Relaxed structures from a DFT study of interstitial Se inside the layer in free-standing monolayer WSe2 (2H) under 4% biaxial tension

They can include metastable forms and reference structures, such as a clean host or a free molecule. Learned potentials proposed many of the starting structures, and made any amorphous part.

A slab (Se73W36), relaxed in rev-vdW-DF2:
109
Lattice="20.6193 0 0 -10.3097 17.8569 0 0 0 19" pbc="T T F"
Se 9.102 16.571 7.46
Se -1.712 5.091 7.848
Se 15.45 5.211 7.787
Se 3.327 13.818 7.849
Se -6.806 13.85 7.842
Se 1.495 16.753 7.786
Se -0.042 1.937 7.915
Se 13.887 1.904 7.931
Se 3.439 1.988 7.866
Se 6.88 1.99 7.866
Se 10.337 1.979 7.872
Se 17.166 2.264 7.862
Se 12.047 4.94 7.872
Se 1.712 4.955 7.878
Se 5.159 4.96 7.867
Se 8.602 4.955 7.869
Se 3.445 7.932 7.866
Se 6.875 7.933 7.867
Se 10.308 7.928 7.866
Se -3.423 8.025 7.855
Se 0.012 7.969 7.858
Se 13.731 7.995 7.857
Se -5.145 10.923 7.854
Se -1.73 10.92 7.85
Se 1.697 10.886 7.857
Se 5.156 10.921 7.878
Se 8.59 10.909 7.866
Se 12.054 10.894 7.854
Se -0.07 13.833 7.855
Se 10.428 13.801 7.873
Se -3.441 13.875 7.854
Se 6.893 13.949 7.915
Se 4.905 16.739 7.862
Se -8.456 16.806 7.872
Se -1.776 16.849 7.857
Se -5.125 16.852 7.854
W 6.862 -0.001 9.501
W 15.815 0.79 9.504
W 12.083 2.945 9.5
W 1.711 2.954 9.502
W 5.161 2.977 9.501
W 8.607 2.967 9.501
W -1.698 3.161 9.503
W 15.497 3.39 9.502
W 6.879 5.949 9.501
W 10.325 5.944 9.501
W 0.003 6.01 9.502
W 3.441 5.951 9.502
W 13.736 6.034 9.501
W -3.447 6.078 9.502
W 1.723 8.926 9.502
W 5.158 8.926 9.502
W 8.594 8.923 9.501
W 12.023 8.939 9.501
W -5.153 8.97 9.501
W -1.704 8.97 9.501
W 10.348 11.843 9.501
W -6.849 11.893 9.501
W -3.436 11.905 9.501
W -0.028 11.872 9.501
W 3.389 11.874 9.502
W 6.888 11.922 9.502
W -8.476 14.815 9.502
W 1.605 14.827 9.502
W 5.006 14.772 9.503
W -5.132 14.866 9.501
W -1.753 14.859 9.501
W 8.779 14.895 9.501
Se 7.799 17.325 9.501
W 3.096 17.621 9.502
W 10.393 17.688 9.501
W -0.075 17.825 9.501
W -6.8 17.854 9.501
Se -0.042 1.936 11.089
Se 13.884 1.905 11.072
Se 3.439 1.988 11.137
Se 6.881 1.99 11.136
Se 10.337 1.979 11.129
Se 17.164 2.266 11.146
Se 12.046 4.94 11.129
Se 1.712 4.955 11.125
Se 5.159 4.96 11.136
Se 8.602 4.954 11.132
Se 3.445 7.932 11.138
Se 6.876 7.933 11.136
Se 10.308 7.927 11.136
Se -3.423 8.026 11.148
Se 0.012 7.969 11.146
Se 13.731 7.995 11.144
Se -5.145 10.923 11.148
Se 1.696 10.886 11.146
Se 5.157 10.921 11.126
Se 8.59 10.909 11.137
Se 12.054 10.893 11.147
Se -0.07 13.833 11.148
Se 10.427 13.801 11.13
Se -3.441 13.875 11.148
Se 6.894 13.949 11.089
Se 4.903 16.74 11.146
Se -8.456 16.807 11.13
Se -1.776 16.849 11.144
Se -5.124 16.852 11.147
Se -1.711 5.092 11.156
Se 15.449 5.212 11.217
Se -1.73 10.92 11.152
Se -6.806 13.85 11.16
Se 3.327 13.818 11.156
Se 1.493 16.753 11.217
Se 9.101 16.571 11.54
